Calculated properties

AlN(0001) with three OH and one H2O per four outermost Al atoms, one on each, O atom (in C2H3O2; bonded to C; accepting 2 H bonds from O) of reacted acetic acid (split into C2H3O2 (on Al) and H (on O)), surface concentration Γ = 1.00 nm⁻² by r2SCAN ΔSCF on r2SCAN+rVV10 geometries (remark: not checked against measurements; the slab has an unscreened polarization field; the surface is metastable, as it has a lower form; other products may be lower) => O 1s XPS chemical shift referenced to the O atom bonded to C in the free AcOH molecule -1.18 eV, initial-state term of ΔE_B(O 1s) relative to O attached to C in AcOH gas 0.44 eV, core-hole screening part of the O 1s CLS relative to O bonded to C in an isolated AcOH molecule -1.62 eV